DFT results

Task: estimate the SCAN+rVV10 result for tetragonal NpAs2 (space group P4/nmm).
Answer: density of states within about 0.2 eV of the Fermi level 2.483 states/eV per atom, spin polarisation near the Fermi level 89.77 % and largest spin moment on one atom 3.265 μB
Experimentally, NpAs2 (P4/nmm) has an ordered moment of 1.45 μB (ZrSiS type, for Np).

Task: estimate the MS-B86bl result for a cadmium-for-aluminum substitution (Cd(Al)) in V-phase Sc2AlSi2 (site fraction 1/6).
Answer: density of states within about 0.4 eV of the Fermi level 0.337 states/eV per atom

Q: What does MACE-MPA-0 (machine-learned potential) give for tetragonal Zr4NiGa (space group P4/mcc)?
A: The energy of formation is -0.4 eV per atom.

Q: What does DFT (r2SCAN) give for trigonal Y3As2Bi(10-10) (space group P-3m1) (d_slab = 3.6 Å)?
A: The mean distance to the nearest neighbour is 2.707 Å, the distance between the film's outermost nuclei is 3.345 Å and the shortest distance between two atoms is 2.598 Å.

Task: estimate the HISS+SOC result for tetragonal Ru2RhAl3(1 1 0) (space group P4/mmm) (d_slab = 4.2 Å).
Answer: work function 4.8 eV

Task: estimate the hybrid DFT (HSE06) result for a neutral oxygen interstitial (O(i)) in tetragonal YPd9In2 (space group P4/mmm) (24 atoms/cell).
Answer: density of states within about 0.4 eV of the Fermi level 0.374 states/eV per atom

Task: estimate the MACE-MPA-0 (machine-learned potential) result for tetragonal ordered Hg0.5Zn0.5Se (space group I-42d).
Answer: lowest optical phonon at the zone centre (negative if imaginary) 30.53 cm⁻¹

Task: estimate the DFT (r2SCAN) result for a neutral boron vacancy (V(B)) in rhombohedral KZn2BO3Br2 (space group R32) (36 atoms/cell).
Answer: mean outward shift of the defect site's first shell of neighbours 0.033 Å and largest shift of a host atom 0.108 Å